formula; case; theory; remark; height gain of the H₂O after 143.8 fs [Å]
OH-bearing amorphous SiO₂ in reconstructed form, with HF added at 4.1 per nm²; recoil ejection of H2O from the surface, single-trajectory MD, 1.048 eV outward-normal recoil of the intact H₂O, which has no covalent bonds to the surface and H outermost, 1.45 nm² cell, 0 K; r2SCAN molecular dynamics; "may be off, as the trajectory didn't conserve energy well; a learned potential made the glass"; 3.50